First-principles data

We ran r²SCAN on Be$_2$Si$_2$As$_3$P (C2) and found that its mean electron mass is 0.44 electron masses. We ran r²SCAN on Hf$_2$ZrNi$_4$Bi$_2$Sb$_2$ (I-42m) and found that its energy above hull is 17 meV/atom, its cohesive energy is 4.77 eV/atom, its density is 9.90 g/cm³ and its formation energy with spin-orbit coupling is -0.501 eV/atom. We ran r²SCAN on Y$_2$AgAl (P4/mmm) and found that its states at the Fermi level is 0.77 per eV per atom. We ran r²SCAN on Sc$_4$ZnAl$_3$ (R-3m) and found that its states at the Fermi level is 0.43 per eV per atom. We ran r²SCAN on TiWGe (Pnma) and found that its field gradient Vzz (Ge) is -5.32 ×10²¹ V/m², its field gradient's asymmetry (Ge) is 0.38, its quadrupole coupling size (Ge) is 25.2 MHz and its highest NQR line (Ge) is 4.15 MHz. We ran r2SCAN+U+rVV10 on CsZnFe$_2$Cl$_8$ (C2/m) and found that its states at the Fermi level is 0.64 per eV per atom. We ran HSE on CeTm$_4$N$_5$ (I4/m) (remark: 4f levels left out) and found that its calculated band gap is 0.00 eV. We ran r²SCAN on PdTaF6 (I4/mmm) and found that its nearest neighbours (Ta–F) is 1.90 Å and its nearest neighbours (Pd–F) is 2.21 Å. When GdTe (Fm-3m) is calculated with r2SCAN+rVV10, the electrons per atom (filled shells, Gd 5d) is 2.3, the electrons per atom (filled shells, Gd 4f) is 7.1, the band centre from the Fermi level (filled shells, Gd 4f) is -6.32 eV, the electrons per atom (filled shells, Te 5s) is 1.6, the band centre from the Fermi level (filled shells, Te 5s) is -12.75 eV and the electrons per atom (filled shells, Te 5p) is 4.4. When CaMgIn$_2$Cl$_6$ (R-3) is calculated with r2SCAN+rVV10, the energy of formation is -1.89 eV per atom. When La$_4$IrSi$_3$ (Pmm2) is calculated with r²SCAN, the mean Bader basin volume (La) is 24.8 Å³, the mean Bader basin volume (Ir) is 30.0 Å³ and the mean Bader basin volume (Si) is 25.3 Å³. We ran r²SCAN on InSn$_4$ (Cmmm) and found that its absorption of a small sphere in water (400 to 700 nm) is 4.3 μm²/μm³ and its absorption of a small sphere in water (700 to 1350 nm) is 1.6 μm²/μm³. When Hf2CoNi6 (C2/m) is calculated with r²SCAN, the nearest neighbours (Ni–Ni) is 2.32 Å, the nearest neighbours (Co–Ni) is 2.33 Å and the nearest neighbours (Hf–Ni) is 2.69 Å. When ScPd$_6$Sn$_2$ (C2/m) is calculated with r²SCAN, the shear modulus is 40.8 GPa, the Young's modulus is 112 GPa, the Poisson ratio is 0.37, the density is 10.3 g/cm³, the hydrostatic bulk modulus is 148 GPa and the universal anisotropy index is 1.1. When Cs3PuF7 (Cm) is calculated with r2SCAN+U, the net moment is 0.36 μB per atom. When LaZrAsO (P4/nmm) is calculated with r²SCAN, the elastic constant (C11) is 136 GPa, the elastic constant (C12) is 68.2 GPa, the elastic constant (C13) is 51.8 GPa, the elastic constant (C33) is 108 GPa, the elastic constant (C44) is 32.7 GPa and the elastic constant (C66) is 52.2 GPa. When Y$_3$Zn$_9$In$_2$ (Immm) is calculated with r²SCAN, the resistivity times mean free path along worst axis is 27.4 ×10⁻¹⁶ Ω m². We ran r²SCAN on Nb$_5$VMo$_6$ (Immm) and found that its states at the Fermi level per eV per atom of its element (Nb 4d) is 0.37, its states at the Fermi level per eV per atom of its element (V 3d) is 0.58 and its states at the Fermi level per eV per atom of its element (Mo 4d) is 0.51. When C$_{10}$H$_4$BrFO$_3$ (P2$_1$2$_1$2$_1$) is calculated with r2SCAN+rVV10, the energy of formation is -0.29 eV per atom. We ran r2SCAN+rVV10 shifted to the HSE06 gap on Sr3GdSb3 (Cc) and found that its refractive index at 589 nm (at 58° from a) is 3.91, its refractive index at 589 nm (at 23° from c) is 3.96 and its refractive index at 589 nm (along b) is 4.12. When Sc$_2$GaAl$_2$ (P4/mbm) is calculated with r²SCAN, the reflectance (450 nm) is 55 %, the reflectance (550 nm) is 54 %, the reflectance (633 nm) is 56 % and the reflectance (650 nm) is 57 %. When Zr$_3$Ir$_6$Si$_5$ (Pmmn) is calculated with r²SCAN, the plasma frequency is 1.90 eV, the rms Fermi velocity is 2.23 ×10⁵ m/s, the resistivity times mean free path is 34.4 ×10⁻¹⁶ Ω m², the lowest plasma frequency is 1.81 eV, the highest plasma frequency is 2.04 eV and the resistivity times mean free path along best axis is 32.8 ×10⁻¹⁶ Ω m². We ran r²SCAN on Ti$_2$Co$_3$Sn (P-3m1) and found that its energy of formation is -0.39 eV per atom. When Nb$_2$AuAl (I4/mmm) is calculated with r²SCAN, the permittivity at 633 nm (ε1) is 3.5 and the permittivity at 633 nm (ε2) is 26. We ran r²SCAN on La$_2$Pd$_2$GeBi (P-6m2) and found that its unscreened plasma energy of free electrons is 2.99 eV, its least unscreened plasma energy over polarisations is 1.40 eV, its lowest plasmon is 11.82 eV, its plasmonic quality −ε1/ε2 at 633 nm is 0.07, its sunlight absorbed by an opaque piece is 50 % and its daylight through a 10 nm film is 44 %. When YMnCrO6 (P-31c, no. 163) is calculated with r2SCAN+U, the energy of formation is -2.41 eV per atom. When BiZnO$_2$F (P4mm) is calculated with r²SCAN, the electrons per atom (filled shells, O 2p) is 5.1, the band centre from the valence band top (filled shells, O 2p) is -3.31 eV, the electrons per atom (filled shells, F 2p) is 5.7 and the band centre from the valence band top (filled shells, F 2p) is -4.25 eV. We ran r²SCAN on CaAu$_2$Zn$_3$ (P6/mmm) and found that its electrons per atom (filled shells, Au 5d) is 9.8, its band centre from the Fermi level (filled shells, Au 5d) is -5.17 eV, its electrons per atom (filled shells, Zn 3d) is 10 and its band centre from the Fermi level (filled shells, Zn 3d) is -7.62 eV. When Zr4Ti2Sn3C3 (C2/c) is calculated with r²SCAN, the mean Bader basin volume (Zr) is 13.9 Å³, the mean Bader basin volume (Ti) is 10.4 Å³, the mean Bader basin volume (Sn) is 28.0 Å³ and the mean Bader basin volume (C) is 14.7 Å³. We ran r2SCAN+rVV10 on NiCo$_2$Se$_6$ (C2/m) and found that its states at the Fermi level is 0.42 per eV per atom. When CaYbNi$_4$Ge$_2$ (P-6m2) is calculated with r²SCAN, the mean Bader basin volume (Ca) is 14.3 Å³, the mean Bader basin volume (Yb) is 16.7 Å³, the mean Bader basin volume (Ni) is 16.2 Å³ and the mean Bader basin volume (Ge) is 20.0 Å³. When Ag3Sb3O6(PO4)2 (P21/c) is calculated with r²SCAN, the elastic constant (C44) is 67.1 GPa, the elastic constant (C55) is 54.3 GPa, the elastic constant (C66) is 37.4 GPa, the elastic constant (C15) is 9.8 GPa, the elastic constant (C25) is -13.0 GPa and the elastic constant (C35) is -30.0 GPa.